At the vdW-DF-cx level, a Nb substitutional on Pt (Nb_Pt) (site 1 of 2) in VPt₃S₈ in P3̄m1 (1 out of 9) (remark: doubtful: it includes the strain energy of another functional's geometry) shows a substitutional energy of -0.86 eV.
According to HSE06, a Te substitutional on Br (Te_Br) (site 1 of 2) in KSr₂InBr₆ in R3 (1 out of 18) has a substitutional energy of 2.38 eV.